orthorhombic GaSc₄As₅ (space group Imm2, no. 44)
functional: DFT (PBEsol)
formation energy: -0.68 eV/atom

Mg6Se5O (space group P31m)
functional: r²SCAN-L
formation energy: -1.57 eV/atom

LaCuN (space group P42/mmc)
functional: DFT (PBEsol)
formation energy: -0.68 eV/atom

trigonal AlGa₅N₅As (space group P3m1, no. 156)
functional: DFT (PBEsol)
formation energy: -0.41 eV/atom

trigonal ZrHfN (space group P3m1, no. 156)
functional: PET-OMat-S (machine-learned potential)
formation energy: -1.27 eV/atom

YAgTe2 (space group Pmm2)
functional: hybrid DFT (HSE06)
remark: doubtful: it includes the strain energy of another functional's geometry
formation energy: -1.03 eV/atom

ZnRh2NiC (space group P4/mmm)
functional: DFT (r2SCAN)
formation energy: -0.14 eV/atom

monoclinic ScYRb₂S₄ (space group P2/m, no. 10)
functional: mBEEF
formation energy: -2.04 eV/atom

tetragonal VLiRbKTe₄ (space group I4̄, no. 82)
functional: r²SCAN+SOC
formation energy: -0.82 eV/atom

Pb4Ge3Si3 (space group Imm2)
functional: hybrid DFT (HSE06)
remark: doubtful: it includes the strain energy of another functional's geometry
formation energy: 0.32 eV/atom

rhombohedral CdBe₃S₃Se (space group R3m, no. 160)
functional: DFT (PBEsol)
formation energy: -0.81 eV/atom

monoclinic PdKRbBr₃Cl (space group Pm, no. 6)
functional: DFT (PBEsol)
formation energy: -1.32 eV/atom

LaIrIn5 (space group P4/mmm)
functional: DFT (PBEsol)
formation energy: -0.44 eV/atom

rhombohedral NiPtIrSi₃ (space group R3m, no. 160)
functional: DFT (r2SCAN)
formation energy: -0.43 eV/atom

trigonal Al₃InSc₂N₆ (space group P3m1, no. 156)
functional: DFT (LDA)
remark: doubtful: it includes the strain energy of another functional's geometry
formation energy: -1.52 eV/atom

cubic NbGaBa₂O₆ (space group Fm3̄m, no. 225)
functional: DFT (LDA)
formation energy: -3.13 eV/atom

BaRu2P2 (space group I4/mmm)
functional: PET-OMAD-S (machine-learned potential)
formation energy: -0.97 eV/atom

monoclinic TaMg₂N₃ (space group C2/m, no. 12)
functional: DFT (r2SCAN)
formation energy: -1.32 eV/atom

orthorhombic Cd₄SSe₃ (space group Pmn2₁, no. 31)
functional: optPBE-vdW
formation energy: -0.64 eV/atom

orthorhombic GeSn₃ (space group Cmme, no. 67)
functional: DFT (r2SCAN)
formation energy: 0.13 eV/atom

ZrPtS2Te2 (space group P3m1)
functional: r²SCAN+rVV10
formation energy: -1.10 eV/atom

rhombohedral AlTiO₃ (space group R3̄, no. 148)
functional: DFT (r2SCAN)
formation energy: -3.18 eV/atom

orthorhombic RuNbZr₂N₄ (space group Pmm2, no. 25)
functional: PET-OMat-S (machine-learned potential)
formation energy: -1.01 eV/atom

trigonal SnW₃S₇Se (space group P3m1, no. 156)
functional: vdW-DF-cx
formation energy: -0.73 eV/atom

cubic RhTiAs (space group F4̄3m, no. 216)
functional: DFT (PBEsol)
formation energy: -0.91 eV/atom

tetragonal MgLi₂GeTe₄ (space group I4̄, no. 82)
functional: AM05
formation energy: -0.57 eV/atom

tetragonal Ti₂LaBaO₅ (space group P4/mmm, no. 123)
functional: hybrid DFT (HSE06)
remark: doubtful: it includes the strain energy of another functional's geometry
formation energy: -3.07 eV/atom

cubic Rb₃AsSe₄ (space group I4̄3m, no. 217)
functional: DFT (PBEsol)
formation energy: -0.77 eV/atom

trigonal Ga₄In₂P₃Sb₃ (space group P3m1, no. 156)
functional: TPSS
remark: doubtful: it includes the strain energy of another functional's geometry
formation energy: -0.17 eV/atom

tetragonal Ga₄CuIr (space group P4/mmm, no. 123)
functional: BLYP
formation energy: -0.24 eV/atom

HfZrPb (space group P4/nmm)
functional: AM05
remark: doubtful: it includes the strain energy of another functional's geometry
formation energy: -0.14 eV/atom

tetragonal Hg₄SSe₂Te (space group I4̄2m, no. 121)
functional: rVV10
remark: doubtful: it includes the strain energy of another functional's geometry
formation energy: -0.09 eV/atom